Simulation summary

TiW2Al2 (P4/mbm) / r²SCAN / calculated band gap: 0.00 eV
VRbI3 (P6_3/mmc), same cell size and shape as CsVI3 / HSE / calculated band gap: 3.38 eV
Hf2TiCN (R3m) / HSE / calculated band gap: 0.00 eV
LuNaAs2O7 (C2), same cell size and shape as NaScAs2O7 / HSE / calculated band gap: 5.87 eV
IrPbCsH6 (P3m1) / GGA-PBEsol / calculated band gap: 1.99 eV
Mg8SeSTe6 (Pm), uniaxial strain ∥ [010]: +2% / GGA-PBEsol / calculated band gap: 2.30 eV
L12 TiNi3 (Pm-3m) / HISS / calculated band gap: 0.00 eV
InKI2 (R3m) / MS2 / calculated band gap: 2.61 eV
GaAgSi5 (P4/mmm), same cell size and shape as AgGaAl5 / N12 / calculated band gap: 0.00 eV
β-V2O5, -2.4% biaxial strain parallel to (001) / DD-r2SCANH / calculated band gap: 3.33 eV [experimental value: unstrained V2O5 (Pmmn): band gap = 2.1 eV]
AlInGa2As3Sb (Amm2), +1.5% biaxial strain in the (001) plane / LDA+SOC / calculated band gap: 0.00 eV
L12 PdNi3 / HISS / calculated band gap: 0.00 eV